Simulation summary

* ordered HgSe0.25Te0.75 [R3m]: GGA-PBEsol volume 33 Å³ per atom
* Ti2V3MoN6 [P3m1]: GGA-PBE volume 9 Å³ per atom
* Sr2SnTiO6 [I4/m]: GGA-PBEsol volume 12 Å³ per atom
* Mo2Co [Fm-3m], at 4 GPa: GGA-PBEsol volume 15 Å³ per atom